Computed values

* InB4N4P in R3m, rhombohedral, As replacing P (As(P)), 25% As-doped: HSE06 D(E) averaged from about 0.4 eV below to about 0.4 eV above EF 0.106 states/eV per atom
* Ti5Ga2N3 in R-3m, Hf substituting for Ti (site 1 of 3), 6.67% Hf: v2-sregTM D(E) averaged from about 0.4 eV below to about 0.4 eV above EF 0.460 states/eV per atom